DFT results

tetragonal potassium hexabromoselenate(IV) (K2SeBr6) (space group #128) by r2SCAN and r2SCAN+rVV10 (remark: has imaginary modes) -> static relative permittivity 10
Ca6MnN5 (space group P63/mcm) by r2SCAN and PBEsol+U -> static relative permittivity 14
C5A3 (C5A3) by r2SCAN -> static relative permittivity 10
alpha-gallium germanium telluride by r2SCAN and r2SCAN+rVV10 -> static relative permittivity 12
Sc2TiO5 (space group Pnma) by r2SCAN -> static relative permittivity 31
Sr2PdHfO6 (space group P21/c) by r2SCAN -> static relative permittivity 21
tetragonal ordered Hf0.5Zr0.5SiO4 (space group #119) by r2SCAN -> static relative permittivity 12
Sr3HfV2O9 (space group C2) by r2SCAN+U and HSE06 -> static relative permittivity 50